Calculated properties

Formula & Case & Method & Remark & Result \\
\hline
amorphous 4:1:1 indium-gallium-zinc oxide & O atom (bonded to 3 In and 1 Zn; to 2 In and 1 Zn without the defect; 3.24 Å from the defect) at interstitial H (charge +1; as a hydroxyl; nearest metals Zn at 2.3 Å, In at 2.6 Å, Ga at 2.7 Å, In at 2.7 Å and In at 2.9 Å) & r2SCAN & not checked against measurements; a learned potential made the glass; includes a lasting rearrangement of the glass; without the cell's charged background, about 0.2 eV higher per unit of positive charge; with the core hole its sign may differ & initial-state O 1s core-level shift (CLS) from the mean O binding energy in the defect-free film 0.03 eV; defect-induced initial-state shift in the O 1s binding energy of the same atom 0.36 eV \\
a-In-Zn-O (cation ratio In:Zn = 2:1) & O atom (neighbours Zn at 2.05 Å (which has 4 O), In at 2.06 Å (4 O), In at 2.16 Å (6 O), In at 2.24 Å (5 O)), defect-free quenched configuration #1 & r2SCAN & not checked against measurements; a learned potential made the glass & initial-state O 1s core-level shift (CLS) from the mean O binding energy in the defect-free film 0.24 eV \\
amorphous 3:1:1 indium-gallium-zinc oxide & O atom (neighbours Ga at 1.86 Å (which has 4 O), Ga at 2.06 Å (4 O), In at 2.18 Å (6 O), In at 2.33 Å (6 O); 2.35 Å from the defect) at an O vacancy (charge 0; the missing O was bonded to 1 In and 2 Ga; nearest metals Ga at 1.6 Å, In at 1.7 Å, Ga at 2.4 Å, Zn at 2.6 Å and In at 3.4 Å) & r2SCAN & not checked against measurements; a learned potential made the glass; with the core hole its sign may differ & initial-state O 1s core-level shift (CLS) from the mean O binding energy in the defect-free film 0.57 eV; defect-induced initial-state shift in the O 1s binding energy of the same atom 0.37 eV \\
amorphous 1:1:4 indium-gallium-zinc oxide & O atom (neighbours Zn at 1.95 Å (which has 3 O), Zn at 1.95 Å (4 O), In at 2.17 Å (5 O), In at 2.29 Å (5 O); 3.07 Å from the defect) at an O vacancy holding one H (charge +1; as H on metal; the missing O was bonded to 4 Zn; nearest metals Zn at 1.9 Å, Zn at 2.1 Å, Zn at 2.4 Å, Zn at 2.8 Å and Zn at 2.9 Å) & r2SCAN & not checked against measurements; a learned potential made the glass; without the cell's charged background, about 0.2 eV higher per unit of positive charge; with the core hole its sign may differ & initial-state O 1s core-level shift (CLS) from the mean O binding energy in the defect-free film 0.90 eV; defect-induced initial-state shift in the O 1s binding energy of the same atom 0.45 eV \\
amorphous 1:1:2 indium-gallium-zinc oxide & O atom (neighbours Ga at 1.83 Å (which has 4 O), Ga at 1.84 Å (4 O), In at 2.21 Å (6 O)), defect-free quenched configuration #1 & r2SCAN & not checked against measurements; a learned potential made the glass & initial-state O 1s core-level shift (CLS) from the mean O binding energy in the defect-free film 0.25 eV \\
a-Ga-Zn-O (cation ratio Ga:Zn = 2:1) & O atom (bonded to 2 Ga and 1 Zn; 3.95 Å from the defect) at an O vacancy holding one H (charge -1; as H on metal; the missing O was bonded to 2 Ga and 1 Zn; nearest metals Ga at 1.4 Å, Zn at 1.5 Å, Ga at 2.1 Å, Zn at 3.1 Å and Ga at 3.3 Å) & r2SCAN & not checked against measurements; a learned potential made the glass; metals trap two of the electrons, and in HSE06 such forms are almost never as stable as charge +1; without the cell's charged background, about 0.2 eV higher per unit of positive charge; with the core hole its sign may differ & initial-state O 1s core-level shift (CLS) from the mean O binding energy in the defect-free film -0.60 eV; defect-induced initial-state shift in the O 1s binding energy of the same atom -0.08 eV \\
amorphous InGaZnO4 quenched at 3 K/ps & O atom (bonded to 1 In and 2 Ga; 3.39 Å from the defect) at an O vacancy (charge 0; the missing O was bonded to 1 In, 1 Ga and 2 Zn; nearest metals Ga at 1.7 Å, Zn at 1.7 Å, In at 2.6 Å, Zn at 2.8 Å and Ga at 3.7 Å) & r2SCAN & not checked against measurements; a learned potential made the glass; with the core hole its sign may differ & initial-state O 1s core-level shift (CLS) from the mean O binding energy in the defect-free film 0.04 eV; defect-induced initial-state shift in the O 1s binding energy of the same atom -0.33 eV \\
a-In-Zn-O (cation ratio In:Zn = 1:3) & interstitial H (charge +1) & r2SCAN & not checked against measurements; a learned potential made the glass; without the cell's charged background, about 0.2 eV higher per unit of positive charge; with the core hole its sign may differ; some sites include a lasting rearrangement of the glass & initial-state O 1s core-level shift (CLS) in binding energy versus the same atoms in the pristine host, averaged first over non-OH O within a 4 Å radius of the defect and then over 15 defect sites 0.07 eV; initial-state O 1s core-electron binding energy shift (ΔCEBE) from the same atoms in the defect-free host, averaged over non-hydroxyl O within 4 Å of the defect, minimum of 15 sites sampled -0.11 eV; initial-state O 1s core-level shift (CLS) in binding energy, averaged over non-OH O within a 4 Å radius of the defect versus the same atoms in the pristine host, highest among 15 defect sites 0.19 eV \\
amorphous SiO2 capped with amorphous Hf0.5Zr0.5O2 & model's only O atom bonded to four Zr in the amorphous Hf0.5Zr0.5O2 in a stack & PBEsol on HSE06 geometries & atoms' shifts narrowly missed their lab check; one small model of the interface & O 1s initial-state CLS with respect to the average line position in the a-Hf0.5Zr0.5O2 interior 0.05 eV \\
a-Ga-Zn-O (cation ratio Ga:Zn = 5:1) & O atom (bonded to 2 Ga and 1 Zn; 2.88 Å from the defect) at interstitial H (charge -1; as H on metal; nearest metals Ga at 1.7 Å, Ga at 2.0 Å, Ga at 2.5 Å, Zn at 2.9 Å and Ga at 3.1 Å) & r2SCAN & not checked against measurements; a learned potential made the glass; usually not the lowest form at this charge; without the cell's charged background, about 0.2 eV higher per unit of positive charge; with the core hole its sign may differ & initial-state O 1s core-level shift (CLS) from the mean O binding energy in the defect-free film -0.04 eV; defect-induced initial-state shift in the O 1s binding energy of the same atom -0.09 eV \\
amorphous In-Ga-Zn oxide (In:Ga:Zn = 2:1:1) & O atom (neighbours Ga at 1.91 Å (which has 4 O), Ga at 1.94 Å (4 O), Zn at 2.16 Å (4 O), In at 2.31 Å (5 O)), defect-free, quenched sample 1 & r2SCAN & not checked against measurements; a learned potential made the glass & initial-state O 1s core-level shift (CLS) from the mean O binding energy in the defect-free film 0.40 eV \\
amorphous In-Ga oxide (In:Ga = 1:5) & O atom (bonded to 1 In and 2 Ga; 3.80 Å from the defect) at an O vacancy holding one H (charge -1; as H on metal; the missing O was bonded to 3 Ga; nearest metals Ga at 2.1 Å, Ga at 2.2 Å, Ga at 2.3 Å, Ga at 3.1 Å and Ga at 3.7 Å) & r2SCAN & not checked against measurements; a learned potential made the glass; metals trap two of the electrons, and in HSE06 such forms are almost never as stable as charge +1; includes a lasting rearrangement of the glass; without the cell's charged background, about 0.2 eV higher per unit of positive charge; with the core hole its sign may differ & initial-state O 1s core-level shift (CLS) from the mean O binding energy in the defect-free film -0.82 eV; defect-induced initial-state shift in the O 1s binding energy of the same atom -0.57 eV \\
amorphous 3:1:2 indium-gallium-zinc oxide & O atom (neighbours Zn at 1.85 Å (which has 4 O), In at 2.05 Å (4 O), In at 2.14 Å (6 O); 3.28 Å from the defect) at an O vacancy holding one H (charge +1; as H on metal; the missing O was bonded to 2 In and 1 Ga; nearest metals In at 2.0 Å, In at 2.4 Å, Ga at 2.4 Å, Ga at 3.2 Å and Zn at 3.5 Å) & r2SCAN & not checked against measurements; a learned potential made the glass; without the cell's charged background, about 0.2 eV higher per unit of positive charge; with the core hole its sign may differ & initial-state O 1s core-level shift (CLS) from the mean O binding energy in the defect-free film -0.46 eV; defect-induced initial-state shift in the O 1s binding energy of the same atom -0.45 eV \\
amorphous 2:3:1 indium-gallium-zinc oxide & O atom (bonded to 2 In, 1 Ga and 1 Zn; to 1 In, 1 Ga and 1 Zn without the defect; 3.67 Å from the defect) at an O vacancy (charge +2; the missing O was bonded to 1 In, 2 Ga and 1 Zn; nearest metals Ga at 1.9 Å, Ga at 2.2 Å, Zn at 2.3 Å, In at 2.7 Å and Ga at 3.0 Å) & r2SCAN & not checked against measurements; a learned potential made the glass; without the cell's charged background, about 0.2 eV higher per unit of positive charge; with the core hole its sign may differ & initial-state O 1s core-level shift (CLS) from the mean O binding energy in the defect-free film -0.02 eV; defect-induced initial-state shift in the O 1s binding energy of the same atom -0.01 eV \\
amorphous 2:1:2 indium-gallium-zinc oxide & O atom (bonded to 2 In and 1 Zn; 1.61 Å from the defect) at an O vacancy holding two H (charge +2; as one H on metal and a hydroxyl; the missing O was bonded to 2 In and 2 Zn; nearest metals In at 2.2 Å, In at 2.6 Å, Zn at 2.7 Å, Zn at 3.0 Å and In at 3.8 Å) & r2SCAN & not checked against measurements; a learned potential made the glass; the structure isn't a minimum in HSE06; without the cell's charged background, about 0.2 eV higher per unit of positive charge; with the core hole its sign may differ & initial-state O 1s core-level shift (CLS) from the mean O binding energy in the defect-free film -0.34 eV; defect-induced initial-state shift in the O 1s binding energy of the same atom 0.21 eV \\
a-In-Zn-O (cation ratio In:Zn = 1:1) & O atom (bonded to 3 In and 1 Zn; 2.92 Å from the defect) at an O vacancy holding one H (charge +1; as H on metal; the missing O was bonded to 3 In and 1 Zn; nearest metals Zn at 2.0 Å, In at 2.2 Å, In at 2.2 Å, In at 2.7 Å and Zn at 3.3 Å) & r2SCAN & not checked against measurements; a learned potential made the glass; without the cell's charged background, about 0.2 eV higher per unit of positive charge; with the core hole its sign may differ & initial-state O 1s core-level shift (CLS) from the mean O binding energy in the defect-free film 0.30 eV; defect-induced initial-state shift in the O 1s binding energy of the same atom 0.31 eV \\
a-In-Ga-O (cation ratio In:Ga = 3:1) & O atom (neighbours In at 2.07 Å (which has 6 O), In at 2.15 Å (6 O), In at 2.26 Å (6 O)), defect-free quenched configuration #2 & r2SCAN & not checked against measurements; a learned potential made the glass & initial-state O 1s core-level shift (CLS) from the mean O binding energy in the defect-free film -0.49 eV \\
a-Ga-Zn-O (cation ratio Ga:Zn = 1:5) & O atom (bonded to 4 Zn; 2.87 Å from the defect) at an O vacancy (charge 0; the missing O was bonded to 4 Zn; nearest metals Zn at 1.5 Å, Zn at 1.7 Å, Zn at 2.0 Å, Zn at 2.1 Å and Zn at 2.8 Å) & r2SCAN & not checked against measurements; a learned potential made the glass; with the core hole its sign may differ & initial-state O 1s core-level shift (CLS) from the mean O binding energy in the defect-free film 0.45 eV; defect-induced initial-state shift in the O 1s binding energy of the same atom 0.05 eV \\
amorphous 2:1:3 indium-gallium-zinc oxide & O atom (bonded to 3 In and 1 Zn; 2.66 Å from the defect) at an O vacancy (charge +2; the missing O was bonded to 2 In and 1 Zn; nearest metals Zn at 2.1 Å, In at 2.2 Å, In at 2.3 Å, In at 3.3 Å and Zn at 3.5 Å) & r2SCAN & not checked against measurements; a learned potential made the glass; without the cell's charged background, about 0.2 eV higher per unit of positive charge; with the core hole its sign may differ & initial-state O 1s core-level shift (CLS) from the mean O binding energy in the defect-free film 0.57 eV; defect-induced initial-state shift in the O 1s binding energy of the same atom 0.56 eV \\
a-In-Ga-O (cation ratio In:Ga = 1:1) & O atom (bonded to 3 In; to 3 In and 1 Ga without the defect; 3.45 Å from the defect) at an O vacancy holding one H (charge -1; as H on metal; the missing O was bonded to 4 In; nearest metals In at 2.1 Å, In at 2.3 Å, In at 2.3 Å, In at 2.6 Å and Ga at 3.1 Å) & r2SCAN & not checked against measurements; a learned potential made the glass; it may ionize in a larger cell; metals trap two of the electrons, and in HSE06 such forms are almost never as stable as charge +1; without the cell's charged background, about 0.2 eV higher per unit of positive charge; with the core hole its sign may differ & initial-state O 1s core-level shift (CLS) from the mean O binding energy in the defect-free film -0.06 eV; defect-induced initial-state shift in the O 1s binding energy of the same atom -0.17 eV \\
amorphous Ga2O3 (a-Ga2O3) & O atom (bonded to 3 Ga; 3.11 Å from the defect) at an O vacancy (charge 0; the missing O was bonded to 3 Ga; nearest metals Ga at 1.4 Å, Ga at 1.5 Å, Ga at 2.3 Å, Ga at 3.2 Å and Ga at 3.6 Å) & r2SCAN & not checked against measurements; a learned potential made the glass; with the core hole its sign may differ & initial-state O 1s core-level shift (CLS) from the mean O binding energy in the defect-free film -0.68 eV; defect-induced initial-state shift in the O 1s binding energy of the same atom -0.31 eV \\
amorphous In-Ga-Zn oxide (In:Ga:Zn = 4:2:3) & O atom (bonded to 3 In and 1 Zn; 2.97 Å from the defect) at an O vacancy holding one H (charge -1; as H on metal; the missing O was bonded to 1 In, 1 Ga and 2 Zn; nearest metals Zn at 1.6 Å, In at 2.0 Å, In at 2.2 Å, Zn at 2.3 Å and Ga at 3.0 Å) & r2SCAN & not checked against measurements; a learned potential made the glass; it may ionize in a larger cell; metals trap two of the electrons, and in HSE06 such forms are almost never as stable as charge +1; without the cell's charged background, about 0.2 eV higher per unit of positive charge; with the core hole its sign may differ & initial-state O 1s core-level shift (CLS) from the mean O binding energy in the defect-free film 0.24 eV; defect-induced initial-state shift in the O 1s binding energy of the same atom 0.14 eV \\
a-In-Ga-O (cation ratio In:Ga = 1:2) & O atom (bonded to 1 In and 2 Ga; 3.57 Å from the defect) at an O vacancy holding one H (charge +1; as H on metal; the missing O was bonded to 2 In and 2 Ga; nearest metals Ga at 1.8 Å, Ga at 2.2 Å, In at 2.3 Å, In at 2.7 Å and Ga at 3.5 Å) & r2SCAN & not checked against measurements; a learned potential made the glass; includes a lasting rearrangement of the glass; without the cell's charged background, about 0.2 eV higher per unit of positive charge; with the core hole its sign may differ & initial-state O 1s core-level shift (CLS) from the mean O binding energy in the defect-free film 0.15 eV; defect-induced initial-state shift in the O 1s binding energy of the same atom -0.36 eV \\
amorphous 1:3:2 indium-gallium-zinc oxide & O atom (bonded to 1 Ga and 3 Zn; to 4 Zn without the defect; 3.45 Å from the defect) at interstitial H (charge +1; as a hydroxyl; nearest metals Ga at 2.5 Å, Zn at 2.7 Å, In at 2.8 Å, Ga at 3.4 Å and Ga at 3.4 Å) & r2SCAN & not checked against measurements; a learned potential made the glass; without the cell's charged background, about 0.2 eV higher per unit of positive charge; with the core hole its sign may differ & initial-state O 1s core-level shift (CLS) from the mean O binding energy in the defect-free film -0.24 eV; defect-induced initial-state shift in the O 1s binding energy of the same atom 0.42 eV \\